ilmenite FeTiO3 (R-3) was studied in DFT-r2SCAN, where its DOS near E_F (about ±0.2 eV) equals 0.183 states/eV per atom, its DOS spin polarization near E_F equals -100 % and its maximum local spin moment equals 3.704 Bohr magnetons. Measurements on it find an ordered moment of 4 μB (for Fe, approximate, neutron diffraction).
ScLuSi2O7 (C2) (-2.25% axial strain along [100] at fixed cross-section) was studied in LAK, where its computed VBM–CBM gap equals 5.5 eV.